First-principles data

## Ta4W in I4/m, (301) surface
DFT (r2SCAN) results
work function Φ: 4.02 eV

## PdGeTe4 in P2/m, (100) surface
r2SCAN+rVV10 results
work function Φ: 4.94 eV

## MgPd5Sb (113) surface in P4/mmm, No. 123
DFT (r2SCAN) results
work function Φ: 4.65 eV

## AgSnTe2 (11-26) surface in R-3m, No. 166
r2SCAN+rVV10 results
work function Φ: 4.79 eV

## C3Cr2Ti2 (31-1) surface in C2/m, No. 12
DFT (r2SCAN) results
work function Φ: 4.02 eV

## AlZn (10-17) surface in R-3m, No. 166
DFT (r2SCAN) results
work function Φ: 4.11 eV

## MoNb (110) surface in Pm-3m, No. 221
DFT (r2SCAN) results
work function Φ: 4.49 eV

## Sc6Se5Si (131) surface in C2/m, No. 12
DFT (r2SCAN) results
work function Φ: 3.10 eV

## Heusler AlCu2Zr (110) surface in Fm-3m, No. 225
DFT (r2SCAN) results
work function Φ: 4.38 eV

## AsTe2Ti2 (0001) surface in R-3m, No. 166
DFT (PBEsol) results
work function Φ: 4.95 eV

## WPd7 in I4/mmm, (116) surface
DFT (r2SCAN) results
work function Φ: 4.88 eV

## AsCeS (100) surface in Pnma, No. 62
r2SCAN+rVV10 results
work function Φ: 4.60 eV

## GeMg2Pt5 (110) surface in Cmmm, No. 65
DFT (r2SCAN) results
work function Φ: 4.76 eV

## CuSb in P63/mmc, (10-11) surface
DFT (PBEsol) results
work function Φ: 4.45 eV

## Ga3Y5 (11-22) surface in P6_3/mcm, No. 193
DFT (r2SCAN) results
work function Φ: 3.32 eV

## Fe3Mn (212) surface in P4/mmm, No. 123
DFT (r2SCAN) results
work function Φ: 4.02 eV

## CoFe4 (231) surface in I4/m, No. 87
DFT (r2SCAN) results
work function Φ: 4.36 eV

## Ce2NiRh3 (10-14) surface in R-3m, No. 166
DFT (r2SCAN) results
work function Φ: 3.10 eV

## ZrBeSi in P63/mmc, (10-12) surface
DFT (r2SCAN) results
work function Φ: 4.40 eV

## Pd5Sc6Tc (132) surface in Cmmm, No. 65
DFT (r2SCAN) results
work function Φ: 3.82 eV

## Al5Co2 (10-10) surface in P6_3/mmc, No. 194, nonmagnetic calculation
DFT (r2SCAN) results
work function Φ: 4.37 eV

## MgSb2 (103) surface in Immm, No. 71
r2SCAN+rVV10 results
work function Φ: 4.10 eV

## AcHf2N3 in P-3m1, (01-11) surface
DFT (r2SCAN) results
work function Φ: 2.35 eV

## HfWRe in Imma, (001) surface
DFT (r2SCAN) results
work function Φ: 4.05 eV